hybrid DFT (HSE06) run on radium telluride (Fm3̄m, No. 225) finished: Voigt–Reuss–Hill shear modulus = 16.03 GPa, Hill-averaged Young's modulus = 40.45 GPa, elastic constant C11 = 66.48 GPa, elastic constant C12 = 9.28 GPa, elastic constant C44 = 10.65 GPa, polycrystalline Poisson's ratio ν (Hill average) = 0.262
hybrid DFT (HSE06) run on α-ZrSi (Pnma), (110) surface, 5.0 Å film (remark: doubtful) finished: work function φ = 4.1 eV
MEAM (force field) run on Mn4Fe8CoNi (C2) finished: shear sound speed (polycrystalline) = 2.510 km s⁻¹, θD from elastic constants = 369.4 K
hybrid DFT (HSE06) run on Cs4 Hg4 K3 Rb1 Te4 (P222, No. 16) finished: atomic volume = 42 Å³/atom
HISS run on Cu1 Li5 O4 (P1̄, No. 2), (100) surface plane, 6.6 Å slab finished: electron affinity = 2.3 eV
rMS-RPBEl run on As2 Cs1 Na1 Pt1 (Cmcm, No. 63) finished: harmonic mean of the directional hole effective masses = 0.634 m₀
hybrid DFT (HSE06) run on ZrRuSi (Cc), neutral Si vacancy (next to 3 Ru and 6 Zr), 36-atom cell, from the pure elements (remark: doubtful: it includes the strain energy of another functional's geometry) finished: defect formation enthalpy ΔHf = 4.3 eV
vdW-DF-cx run on lithium aluminate (I4₁/amd, No. 141), aluminum-site mercury, 1 in every 10 substituted (remark: doubtful: it includes the strain energy of another functional's geometry) finished: substitution energy = 9.2 eV
DFT-LDA run on Mn4 Mo1 Ti1 (F4̄3m, No. 216), titanium-site silver, 1 in every 4 substituted (remark: doubtful: it includes the strain energy of another functional's geometry) finished: substitution energy = 1.8 eV
rev-vdW-DF2 run on Mo1 S2 Te2 W1 (P6̄m2, No. 187), neutral tungsten vacancy, 24-atom supercell, elemental reference states finished: defect formation enthalpy ΔHf = 5.3 eV
DFT (PBEsol) run on Ca3 Ga1 In1 (Cmcm, No. 63), (001) surface plane, 7.9 Å slab (remark: doubtful) finished: average DOS within approximately ±0.2 eV of the Fermi level = 0.805 states/eV per atom
DFT (PBEsol) run on Hf2 In3 Mg1 (P4/mmm, No. 123), indium-site mercury (next to 4 Hf, 4 In and 4 Mg), 3.7% Hg substitution finished: average DOS within approximately ±0.4 eV of the Fermi level = 0.543 states/eV per atom
DFT-LDA run on Cr1 Cu2 S4 (P4̄2m, No. 111), atomically thin sheet, 3-layer stack finished: calculated minimum vertical band gap = 0.605 eV
DFT (PBEsol) run on Cd1 Mg1 S1 Te1 (Pmc2₁, No. 26) finished: atomic volume = 28 Å³/atom
WC run on Al2 Rh1 Ru3 Ti2 (Pmm2, No. 25) finished: average DOS within approximately ±0.4 eV of the Fermi level = 0.373 states/eV per atom
DFT (PBEsol) run on Ga2 Pt3 Sr1 (P6/mmm, No. 191) finished: average DOS within approximately ±0.4 eV of the Fermi level = 0.298 states/eV per atom